hydroxylated α-cristobalite SiO2(101) (single silanols, 4.9 OH/nm²), N atom (in C6H19BHfN3O2; bonded to 2 C and Hf; one of 3 alike) of the adsorbed product of the step B-O-H* + Hf(NMe2)4 → B-O-Hf(NMe2)3* + HNMe2 (earlier: BCl3 binds at O-H and loses Cl as HCl, then H2O replaces the grafted group's Cl with OH, releasing HCl (twice)), surface coverage 0.61 nm⁻² by r2SCAN+rVV10 (remark: the product may have lower forms) → N–C bond length 1.45 Å, N–Hf bond length 2.03 Å, perpendicular height above the outermost heavy atom of the adsorbate-free substrate 3.7 Å